DFT results

Compound; Space group; Theory; Rigidity modulus [GPa]; Modulus of elasticity [GPa]
hexagonal CuNbS2; P6_3/mmc, No. 194; r2SCAN; 39; 104